Simulation summary

compound	system	method	shortest bond from adsorbate N to surface Cu [Å]	largest Si-N bond length change upon adsorption [Å]	largest Si-C bond length change upon adsorption [Å]	largest N-H bond length change upon adsorption [Å]
SiMe3(NH2) adsorbed on bare Cu(111)	undissociated, 1.14 molecules/nm²	r2SCAN+rVV10	2.12	0.063	-0.019	0.012